Computed values

At the PBEsol on HSE06 geometries level, an As atom occupying a Zn lattice site (As_Zn) in OZn (charge +2, spin 1/2, about C3v symmetry, nucleus: Zn with 4 O at 1.94 to 2.16 Å, 3.35 Å from the atom with the most spin, mean of 3 alike) (remark: this charge is never the stable one) shows a ⁶⁷Zn electric quadrupole coupling e²qQ/h of 28.0 MHz and a ∫(ρ↑ − ρ↓) dV over the atom's Voronoi cell of 0.005 electrons. At the r2SCAN on HSE06 geometries level, a Pt atom occupying a Ga lattice site (Pt_Ga) in GaInO4Zn (P2/m) (Ga and Zn ordered in rows, charge 0, spin 1/2, about Cs symmetry, nucleus: Zn with 4 O at 1.98 to 2.01 Å, 3.11 Å from the atom with the most spin, mean of 2 alike) shows a ⁶⁷Zn electric quadrupole coupling e²qQ/h of 6.37 MHz and a ∫(ρ↑ − ρ↓) dV over the atom's Voronoi cell of 0.014 electrons.